First-principles data

Formula & Space group & Functional & Remark & MgCd₂SeTe₂–MgCd₂STe₂ mixing energy (C2 endmembers as reference) [meV/atom] \\
\hline
Mg₂Cd₄SeSTe₄ & No. 5 & DFT-HSE06 & doubtful: it includes the strain energy of another functional's geometry & -0.266 \\